Q: What does r2SCAN give for a Zn atom (neighbours O at 1.90, 2.01, 2.01 and 2.07 Å; nearest metal Zn at 2.96 Å; 4.96 Å from the defect) at an O vacancy (charge +1; the missing O was bonded to 2 In and 2 Zn; nearest metals Zn at 2.0 Å, In at 2.1 Å, In at 2.4 Å, Zn at 2.8 Å and In at 3.4 Å) in amorphous In-Ga-Zn oxide (In:Ga:Zn = 2:1:3) (remark: a learned potential made the glass; it may ionize in a larger cell; this form is never the stable one in HSE06)?
A: The net s spin on the atom (in its PAW sphere) is 0.005 electrons, the net p spin on the atom (in its PAW sphere) is 0.004 electrons and the net d spin on the atom (in its PAW sphere) is 0.000 electrons.

Task: estimate the r2SCAN result for an O atom (neighbours Ga at 1.84 Å (which has 4 O), Ga at 1.86 Å (3 O), Zn at 1.94 Å (4 O); 3.36 Å from the defect) at an O vacancy holding one H (charge 0; as H on metal; the missing O was bonded to 3 Ga; nearest metals Ga at 1.7 Å, Ga at 2.2 Å, Ga at 2.3 Å, Zn at 3.2 Å and Ga at 3.5 Å) in amorphous Ga-Zn oxide (Ga:Zn = 5:1) (remark: a learned potential made the glass; this form is never the stable one in HSE06).
Answer: net s spin on the atom (in its PAW sphere) 0.008 electrons and net p spin on the atom (in its PAW sphere) 0.050 electrons

Task: estimate the r2SCAN result for a Zn atom (neighbours O at 1.88, 1.91 and 1.97 Å; nearest metal Ga at 2.88 Å; 2.0 Å from the defect) at an O vacancy (charge +1; the missing O was bonded to 1 Ga and 3 Zn; nearest metals Ga at 1.6 Å, Zn at 2.0 Å, Zn at 2.1 Å, Zn at 2.3 Å and Zn at 3.3 Å) in amorphous In-Ga-Zn oxide (In:Ga:Zn = 1:1:2) (remark: a learned potential made the glass; this form is never the stable one in HSE06).
Answer: net s spin on the atom (in its PAW sphere) 0.005 electrons, net p spin on the atom (in its PAW sphere) 0.017 electrons and net d spin on the atom (in its PAW sphere) 0.019 electrons

Task: estimate the LAK on r2SCAN geometries result for an O atom (neighbours Ga at 1.84 Å (which has 3 O), Ga at 1.91 Å (5 O), Ga at 1.92 Å (4 O); 2.51 Å from the defect) at an O vacancy (charge +1; the missing O was bonded to 3 Ga; nearest metals Ga at 1.7 Å, Ga at 1.9 Å, Ga at 2.1 Å, Ga at 3.0 Å and Ga at 3.5 Å) in amorphous Ga2O3 (remark: a learned potential made the glass; this form is never the stable one in HSE06).
Answer: net s spin on the atom (in its PAW sphere) 0.007 electrons and net p spin on the atom (in its PAW sphere) 0.049 electrons

Q: What does HSE06 on r2SCAN geometries give for an O atom (neighbours Ga at 1.85 Å (which has 4 O), Zn at 2.05 Å (5 O), In at 2.24 Å (6 O); 3.04 Å from the defect) at an O vacancy (charge +1; the missing O was bonded to 1 In and 2 Ga; nearest metals Ga at 1.7 Å, In at 2.1 Å, Ga at 2.3 Å, Ga at 3.2 Å and Ga at 3.7 Å) in amorphous indium gallium zinc oxide with an atomic ratio of In:Ga:Zn = 2:3:1 (remark: a learned potential made the glass; this form is never the stable one in HSE06)?
A: The net s spin on the atom (in its PAW sphere) is 0.006 electrons and the net p spin on the atom (in its PAW sphere) is 0.041 electrons.

Q: What does HSE06 on r2SCAN geometries give for an In atom (neighbours O at 2.04, 2.06, 2.14, 2.15 and 2.41 Å; nearest metal In at 3.07 Å; 5.38 Å from the defect) at an O vacancy (charge +1; the missing O was bonded to 4 In; nearest metals In at 2.0 Å, In at 2.3 Å, In at 2.4 Å, In at 2.8 Å and Zn at 3.7 Å) in amorphous indium-zinc oxide (2:1 In:Zn) (remark: a learned potential made the glass; the structure isn't a minimum in HSE06; it may ionize in a larger cell; this form is never the stable one in HSE06)?
A: The net s spin on the atom (in its PAW sphere) is 0.003 electrons, the net p spin on the atom (in its PAW sphere) is 0.001 electrons and the net d spin on the atom (in its PAW sphere) is 0.000 electrons.

Q: What does r2SCAN give for an O atom (neighbours Ga at 1.92 Å (which has 3 O), Ga at 1.99 Å (4 O), Zn at 2.09 Å (5 O), In at 2.29 Å (5 O); 2.83 Å from the defect) at an O vacancy holding one H (charge 0; as H on metal; the missing O was bonded to 2 Ga and 1 Zn; nearest metals Ga at 1.7 Å, Zn at 1.9 Å, Ga at 1.9 Å, Ga at 2.9 Å and Zn at 3.5 Å) in amorphous indium gallium zinc oxide with an atomic ratio of In:Ga:Zn = 1:3:2 (remark: a learned potential made the glass; this form is never the stable one in HSE06)?
A: The net s spin on the atom (in its PAW sphere) is 0.004 electrons and the net p spin on the atom (in its PAW sphere) is 0.032 electrons.

Q: What does r2SCAN give for an In atom (neighbours O at 2.07, 2.08, 2.11, 2.16 and 2.24 Å; nearest metal Zn at 3.12 Å; 3.38 Å from the defect) at interstitial H (charge 0; as H on metal; nearest metals In at 1.9 Å, Ga at 2.5 Å, In at 3.0 Å, Zn at 3.2 Å and In at 3.3 Å) in amorphous In-Ga-Zn oxide (In:Ga:Zn = 2:1:1) (remark: a learned potential made the glass; the structure isn't a minimum in HSE06; this form is never the stable one in HSE06)?
A: The net s spin on the atom (in its PAW sphere) is -0.002 electrons, the net p spin on the atom (in its PAW sphere) is -0.002 electrons and the net d spin on the atom (in its PAW sphere) is 0.001 electrons.